Computed values

According to DFT (PBEsol), BaSrNiMoO6 [F-43m] has a compression modulus of 153 GPa.